Computed values

tetragonal Al$_8$CuMo$_2$Ni (space group P4/mmm)
functional: SevenNet-l3i5 (machine-learned potential)
shear modulus (Hill average): 45.06 GPa
Young's modulus (Hill average): 119.2 GPa
highest zone-centre vibration of the computed cell: 405.5 cm⁻¹
energy of mixing from MoCuAl4 and MoNiAl4 in the I4/mmm structure: -1.135 meV/atom

monoclinic Hf$_6$N$_8$NbV (space group P2/m)
functional: MACE-MPA-0 (machine-learned potential)
shear modulus (Hill average): 118.7 GPa
Young's modulus (Hill average): 309.4 GPa
highest zone-centre vibration of the computed cell: 486.3 cm⁻¹
energy of mixing from Hf3VN4 and Hf3NbN4 in the R-3m structure: 0.704 meV/atom
Poisson's ratio (Hill average): 0.303
longitudinal speed of sound in a polycrystal: 5.866 km/s

zinc blende InN
functional: SevenNet-l3i5+D3(BJ) (machine-learned potential)
shear modulus (Hill average): 45.56 GPa
Young's modulus (Hill average): 122.2 GPa
elastic constant C11: 161.4 GPa
elastic constant C12: 112.2 GPa
elastic constant C44: 68.74 GPa
Poisson's ratio (Hill average): 0.342

Lu3Sc2N5 (space group R-3m)
functional: PET-MAD-S 1.6 (machine-learned potential)
shear modulus (Hill average): 156.1 GPa
Young's modulus (Hill average): 361.6 GPa
elastic constant C11: 379.0 GPa
elastic constant C12: 72.73 GPa
elastic constant C13: 72.81 GPa
elastic constant C33: 392.4 GPa

hexagonal FeSTeZr$_6$ (space group P-6)
functional: MACE-MPA-0 (machine-learned potential)
shear modulus (Hill average): 50.43 GPa
Young's modulus (Hill average): 133.0 GPa
highest zone-centre vibration of the computed cell: 260.8 cm⁻¹
energy of mixing from Zr6FeTe2 and Zr6FeS2 in the P-62m structure: -11.16 meV/atom
Poisson's ratio (Hill average): 0.319
longitudinal speed of sound in a polycrystal: 5.175 km/s

orthorhombic Al$_2$AsIn$_2$P$_3$ (space group Cmm2)
functional: r2SCAN
shear modulus (Hill average): 40.19 GPa
Young's modulus (Hill average): 102.5 GPa
Poisson's ratio (Hill average): 0.275
Vickers hardness (empirical estimate): 6.069 GPa
longitudinal speed of sound in a polycrystal: 5.704 km/s
transverse speed of sound in a polycrystal: 3.179 km/s

HgZnS2 (space group Cm)
functional: MACE-MPA-0+D3(BJ) (machine-learned potential)
shear modulus (Hill average): 20.26 GPa
Young's modulus (Hill average): 55.19 GPa
Poisson's ratio (Hill average): 0.362

monoclinic Al$_8$Cd$_2$NiPt (space group P2/m)
functional: PET-OMat-S (machine-learned potential)
shear modulus (Hill average): 28.38 GPa
Young's modulus (Hill average): 76.11 GPa
highest zone-centre vibration of the computed cell: 322.1 cm⁻¹
energy of mixing from PtCdAl4 and NiCdAl4 in the R-3m structure: 4.330 meV/atom
Poisson's ratio (Hill average): 0.341
longitudinal speed of sound in a polycrystal: 4.775 km/s

CdZn6O7 (space group C2/m)
functional: PBE
shear modulus (Hill average): 52.08 GPa
Young's modulus (Hill average): 139.8 GPa

orthorhombic As$_3$BiNi$_4$ (space group Imm2)
functional: PET-OMat-S (machine-learned potential)
remark: doubtful: it relaxed to a cell whose proportions differ from the given one's by over 8%
shear modulus (Hill average): 35.20 GPa
Young's modulus (Hill average): 96.00 GPa

orthorhombic AlAs$_2$GaIn$_2$Sb$_2$ (space group Pmm2)
functional: r2SCAN
shear modulus (Hill average): 30.72 GPa
Young's modulus (Hill average): 77.89 GPa
highest zone-centre vibration of the computed cell: 322.4 cm⁻¹
Poisson's ratio (Hill average): 0.268
Vickers hardness (empirical estimate): 4.638 GPa
longitudinal speed of sound in a polycrystal: 4.315 km/s

La3YZr4O14 (space group R-3m)
functional: SevenNet-0+D3(BJ) (machine-learned potential)
shear modulus (Hill average): 77.46 GPa
Young's modulus (Hill average): 200.4 GPa
highest zone-centre vibration of the computed cell: 731.6 cm⁻¹
Poisson's ratio (Hill average): 0.293
longitudinal speed of sound in a polycrystal: 6.737 km/s
transverse speed of sound in a polycrystal: 3.643 km/s

Al4SiO8 (space group C2/m)
functional: rigid-ion Morse (force field)
shear modulus (Hill average): 100.2 GPa
Young's modulus (Hill average): 258.1 GPa
Poisson's ratio (Hill average): 0.288
longitudinal speed of sound in a polycrystal: 9.604 km/s
transverse speed of sound in a polycrystal: 5.237 km/s
elastic Debye temperature: 828.9 K

trigonal AlAsInP (space group P3m1)
functional: r2SCAN
shear modulus (Hill average): 37.47 GPa
Young's modulus (Hill average): 95.63 GPa
elastic constant C11: 123.7 GPa
elastic constant C12: 48.70 GPa
elastic constant C13: 36.27 GPa
elastic constant C33: 151.5 GPa

trigonal Cd$_2$MgSeTe$_2$ (space group P3m1)
functional: PET-OMAD-S (machine-learned potential)
shear modulus (Hill average): 13.13 GPa
Young's modulus (Hill average): 35.59 GPa
elastic constant C11: 62.92 GPa
elastic constant C12: 32.07 GPa
elastic constant C13: 28.46 GPa
elastic constant C33: 66.14 GPa

Mg2CdZnO4 (space group Pm)
functional: PBEsol
shear modulus (Hill average): 34.63 GPa
Young's modulus (Hill average): 94.85 GPa
Poisson's ratio (Hill average): 0.369

monoclinic Al$_3$As$_2$Ga$_3$P$_4$ (space group Cm)
functional: SevenNet-l3i5 (machine-learned potential)
shear modulus (Hill average): 36.97 GPa
Young's modulus (Hill average): 95.06 GPa
highest zone-centre vibration of the computed cell: 401.3 cm⁻¹
energy of mixing from GaAlAs2 and GaAlP2 in the P1 structure: 2.700 meV/atom
Poisson's ratio (Hill average): 0.286
Vickers hardness (empirical estimate): 5.583 GPa

monoclinic AlAs$_2$Ga$_3$P$_2$ (space group Pm)
functional: GFN1-xTB (tight binding)
shear modulus (Hill average): 33.36 GPa
Young's modulus (Hill average): 84.73 GPa
energy of mixing from Al2PAs and Ga2PAs in the Pmn21 structure: -26.86 meV/atom
Poisson's ratio (Hill average): 0.270
Vickers hardness (empirical estimate): 5.038 GPa
longitudinal speed of sound in a polycrystal: 5.087 km/s

monoclinic Cd$_2$Hg$_3$S$_3$Te$_3$Zn (space group Cm)
functional: Stillinger-Weber (force field)
shear modulus (Hill average): 22.95 GPa
Young's modulus (Hill average): 60.76 GPa
highest zone-centre vibration of the computed cell: 387.7 cm⁻¹
energy of mixing from CdHgSTe and ZnHgSTe in the R3m structure: -0.914 meV/atom
Poisson's ratio (Hill average): 0.324
longitudinal speed of sound in a polycrystal: 3.625 km/s

monoclinic AlGaLa$_2$O$_6$ (space group C2/m)
functional: MACE-MPA-0 (machine-learned potential)
shear modulus (Hill average): 60.65 GPa
Young's modulus (Hill average): 163.4 GPa
highest zone-centre vibration of the computed cell: 686.9 cm⁻¹
energy of mixing from LaGaO3 and LaAlO3 in the Imma structure: 3.351 meV/atom
Poisson's ratio (Hill average): 0.347
longitudinal speed of sound in a polycrystal: 6.216 km/s

tetragonal C$_2$Cr$_2$TiW (space group P4mm)
functional: MACE-MPA-0 (machine-learned potential)
shear modulus (Hill average): 143.5 GPa
Young's modulus (Hill average): 368.1 GPa
elastic constant C11: 476.7 GPa
elastic constant C12: 258.6 GPa
elastic constant C13: 142.5 GPa
elastic constant C33: 500.6 GPa

monoclinic Al$_2$GaN$_8$Nb$_3$ (space group Pm)
functional: SevenNet-l3i5 (machine-learned potential)
shear modulus (Hill average): 31.78 GPa
Young's modulus (Hill average): 88.46 GPa
highest zone-centre vibration of the computed cell: 895.4 cm⁻¹
energy of mixing from Ga3Nb3N8 and Al3Nb3N8 in the P-6 structure: 0.816 meV/atom
Poisson's ratio (Hill average): 0.392
longitudinal speed of sound in a polycrystal: 6.535 km/s

MnFeCo3Ni3 (space group P4mm)
functional: MACE-MPA-0 (machine-learned potential)
shear modulus (Hill average): 83.86 GPa
Young's modulus (Hill average): 215.5 GPa
elastic constant C11: 224.7 GPa
elastic constant C12: 126.0 GPa
elastic constant C13: 139.3 GPa
elastic constant C33: 249.1 GPa

Sn2GeSi (space group P-4m2)
functional: PBEsol
shear modulus (Hill average): 33.82 GPa
Young's modulus (Hill average): 84.48 GPa
elastic constant C11: 106.0 GPa
elastic constant C12: 22.69 GPa
elastic constant C13: 40.10 GPa